DFT results

ωB97X-D3(BJ) predicts that the gas-phase abstraction MoCp2Cl2 + CH3 → MoCp2Cl + CH3Cl has a Mo-Cl distance (reacting bond in the first reactant) of 2.44 Å, a Mo-Cl Mayer bond order (reacting bond in the first reactant) of 0.91 and a Hirshfeld charge on the Mo in the first reactant of 0.50 e. ωB97X-D3(BJ) predicts that the reactant complex (RC) of the silylation MoCl4(g) + Si2Cl6(g) → Mo(SiCl3)Cl3(g) + SiCl4(g) (triplet) has a Mo-Cl distance (bond that the reaction breaks) of 2.24 Å, a Mo-Cl Mayer bond order (bond that the reaction breaks) of 1.08, a Si-Si distance (bond that the reaction breaks) of 2.32 Å, a Si-Si Mayer bond order (bond that the reaction breaks) of 0.90, a Mo-Si distance (bond that the reaction forms) of 4.14 Å and a Mo-Si Mayer bond order (bond that the reaction forms) of 0.00. ωB97X-D3(BJ) gives the transition state of the gas-phase protolysis Mo((CH3)3CN)2Cl2 + HI → Mo((CH3)3CN)2ClI + HCl (singlet path) a Mo-Cl distance (breaking bond) of 2.51 Å, a Mo-Cl Mayer bond order (breaking bond) of 0.63, a H-I distance (breaking bond) of 1.79 Å, a H-I Mayer bond order (breaking bond) of 0.60, a Mo-I distance (forming bond) of 2.91 Å and a Mo-I Mayer bond order (forming bond) of 0.55.